DFT results

Compound & Space group & Method & Remark & Result & experiment \\
\hline
Co$_7$Pd & Fm$\bar{3}$m & DFT-r2SCAN & metallic, and in good metals electrons carry most of the heat & Pugh's ratio B/G 2.26; v$_l$ 5.85 km/s; transverse speed of sound 3.09 km/s; average speed of sound 3.45 km/s; Debye temperature 456 K; κ$_{min}$ 1.3 W/mK & - \\
Y3PdPt2 & Cmmm & DFT-r2SCAN & - & width of the hyperbolic frequency range 0.00 eV; mean imaginary part of the interband dielectric function from 800 to 2500 nm 8.9 & - \\
La$_2$AgAu$_3$In$_4$ & P$\bar{4}$m2 & DFT-r2SCAN & - & ρλ along the worst axis 20.3 ×10⁻¹⁶ Ω m² & - \\
ScPd5Ga2 & I4/mmm & DFT-r2SCAN & - & density of states at the Fermi level 0.23 per eV per atom & - \\
SrRh$_2$Zn$_5$ & Immm & DFT-r2SCAN & - & Re ε$_r$ at 633 nm wavelength -12; imaginary relative permittivity (2nk) at 633 nm 14 & - \\
Tl$_4$SeCl$_2$ & I$\bar{4}$2d & r2SCAN+rVV10 & - & enthalpy of formation -0.85 eV atom⁻¹ & - \\
CdS & P4$_2$/mnm & r2SCAN+rVV10 & - & ab-plane hole mass 1.5 mₑ; effective mass of holes in the c direction 1.3 mₑ & CdS (P63mc): hole mass = 0.7 m_e (in the basal plane); CdS (wurtzite, P63mc): hole mass = 0.81 m_e (along c, B valence band) \\
RaSrSi & Pnma & DFT-r2SCAN & - & atomic volume 37.9 Å3/atom & - \\
C$_{20}$H$_{14}$Br$_4$N$_6$O$_6$ & P$\bar{1}$ & r2SCAN+rVV10 & - & number of electrons in occupied 2p states per C atom 2.5; centre of gravity of the occupied C 2p states with respect to the top of the valence band -5.34 eV; number of electrons in occupied 1s states per H atom 0.6; centre of gravity of the occupied H 1s states with respect to the top of the valence band -6.47 eV; number of electrons in occupied 2p states per O atom 4.7; centre of gravity of the occupied O 2p states with respect to the top of the valence band -4.28 eV & - \\
EuB2O4 & Pbcn & DFT-r2SCAN & - & linear pressure coefficient of E$_g$ 31.2 meV/GPa; theoretical bandgap volume deformation potential α$_V$ -1.92 eV; theoretical volume deformation potential of the minimum direct band gap -1.92 eV; relative change in magnetic moment per unit volumetric strain, (dM/M)/(dV/V) 0.00; K 61.5 GPa & - \\
LaNi$_2$GeP & I4mm & DFT-r2SCAN & - & CIE L* 74; CIELAB a* (+ red, − green) -1; CIE b* 10; colour coordinate C* (CIELAB) 10 & - \\
alpha-Li$_3$BN$_2$ & - & r2SCAN shifted to the HSE06 gap & - & E$_{onset}$ (direct absorption, α = 1/μm) 5.24 eV; theoretical offset of the absorption onset above the band gap 0.57 eV; E$_{onset}$ (direct absorption, α = 10/μm) 5.58 eV; optical absorption coefficient for vertical transitions at a wavelength of 589 nm 0.00 per μm; maximum theoretical PV efficiency for a 0.5-micrometer-thick absorber (direct absorption only) 0.0 % & - \\
Ca$_2$Rh$_4$Ge$_3$Sb & P$\bar{4}$m2 & DFT-r2SCAN & - & width of the hyperbolic frequency range 0.00 eV; mean imaginary part of the interband dielectric function from 800 to 2500 nm 39 & - \\
Ca3In4Ge2 & P-62m & DFT-r2SCAN & metallic, and in good metals electrons carry most of the heat & Pugh's ratio B/G 2.17; v$_l$ 3.82 km/s; transverse speed of sound 2.04 km/s; average speed of sound 2.28 km/s; Debye temperature 231 K; κ$_{min}$ 0.51 W/mK & - \\
Ba$_4$PuRu$_3$O$_{12}$ & R$\bar{3}$m & DFT-r2SCAN & - & total DOS at the Fermi energy calculated with SOC 0.19 per eV per atom & - \\
CoSnTeO6 & P-31c & DFT-HSE06 & - & theoretical band gap 3.09 eV & - \\